Computed values

Calculations on an Se-substituted two-Si-backed N dangling bond in the interface region of Si₃N₄ on polar Al₀.₂₅Ga₀.₇₅N surfaces (1.8 Å into the amorphous Si3N4 from interface 2, the N face, (000-1), of Al0.25Ga0.75N against Si3N4) with TASK (remark: one site in one model; shallow levels aren't counted) yield a stable defect charge at EF − EV = 0, with EV that of Al₀.₂₅Ga₀.₇₅N of 1 e and a q (EF at Al₀.₂₅Ga₀.₇₅N CBM) of 0.00 e.
Calculations on a •N≡Ga3 dangling bond with the N replaced by Se, near the interface of SiO₂ on polar-face Al₀.₂₅Ga₀.₇₅N (1.1 Å into the Al0.25Ga0.75N from interface 2, the N face, (000-1), of Al0.25Ga0.75N against SiO2) with hybrid DFT (HSE06) (remark: one site in one model; shallow levels aren't counted; the defect moves or rebonds away from this site) yield a stable defect charge at EF − EV = 0, with EV that of Al₀.₂₅Ga₀.₇₅N of 2 e and a q (EF at Al₀.₂₅Ga₀.₇₅N CBM) of 0.00 e.
Calculations on interstitial oxygen close to the interface between Al₂O₃ and Al₀.₂₅Ga₀.₇₅N(0001) (0.9 Å into the amorphous Al2O3 from interface 1, the Ga face, (0001), of Al0.25Ga0.75N against Al2O3, bonded to 3 Al at charge +1, bonded to 3 Al at charge -2) with hybrid DFT (HSE06) (remark: one site in one model; shallow levels aren't counted; the defect moves or rebonds away from this site; its depth differs with its charge) yield a stable defect charge at EF − EV = 0, with EV that of Al₀.₂₅Ga₀.₇₅N of 1 e and a q (EF at Al₀.₂₅Ga₀.₇₅N CBM) of -2 e.